DFT results

The band of the Si-H stretch of SiH bonded to three Si (4 modes per cell) on Si(100)-(2×1) surface made up of H–Si–Si–OH dimers with all OH groups on one side of the row (computational cell 1.2 nm² in area) was studied in r2SCAN+rVV10, where its ω_harm (lowest mode of the band) equals 2146 cm⁻¹ and its harmonic wavenumber of the highest mode in the band equals 2152 cm⁻¹.
The band of the antisymmetric deformation of CH3 bonded to Si (4 modes per cell) at the reacting site after the step O-H* + SiMe2(NMe2)2 → O-SiMe2(NMe2)* + HNMe2 on Q³ α-cristobalite SiO2(101) surface (4.9 SiOH nm⁻²) (computational cell 1.6 nm² in area) was studied in r2SCAN+rVV10 (remark: such values missed their lab check in r2SCAN+rVV10; the product may have lower forms), where its ω_harm (lowest mode of the band) equals 1437 cm⁻¹ and its harmonic wavenumber of the highest mode in the band equals 1449 cm⁻¹.
The band of the symmetric N-C stretch of CH3 bonded to N (mixed with the rock of CH3 bonded to N; 3 modes per cell) at the reacting site after the step Ge-H* + Hf(NMe2)4 → Ge-Hf(NMe2)3* + HNMe2 on 2×1-reconstructed (100) face of germanium with one hydrogen atom chemisorbed on every dimer atom (computational cell 1.3 nm² in area) was studied in r2SCAN+rVV10 (remark: the product may have lower forms), where its ω_harm (lowest mode of the band) equals 953 cm⁻¹, its harmonic wavenumber of the highest mode in the band equals 972 cm⁻¹, its band position in the harmonic approximation with the electric vector perpendicular to the surface equals 964 cm⁻¹ and its harmonic wavenumber for an electric field parallel to the surface equals 958 cm⁻¹.